Task: estimate the ωB97M-V/C-PCM//B3LYP-D4 result for OH⁻-mediated W–O bond scission in the WO3 model cluster WO2(OH)-OWO2OH in water (2 more waters included explicitly, 1 mol dm⁻³ etchant, proceeds by hydrolysis) (remark: this method missed its lab check; in ωB97M-V/SMD it lies below a neighboring minimum, so is no barrier from that side; includes the metal's uptake of water; the metal may hold too few waters; forms with a further bridge, which can be much lower, were left out).
Answer: Gibbs energy of the transition state relative to the separated reactants (W-O breaks, 25 °C) -154.7 kJ/mol

Task: estimate the LC-ωPBE-D3(BJ)/SMD//B3LYP-D4 result for Si-Cl bond cleavage in Si(SiH3)3-Cl (cluster model of halogen-etched Si) by aqueous OH⁻ (adduct-free direct pathway, 1 M etchant, 6 added explicit waters) (remark: this method missed its lab check; no saddle was found, so a constrained structure stands in for it).
Answer: Gibbs energy of the transition state relative to the separated reactants (Si-O forms, Si-Cl breaks and H transfer, 25 °C) 28.1 kJ/mol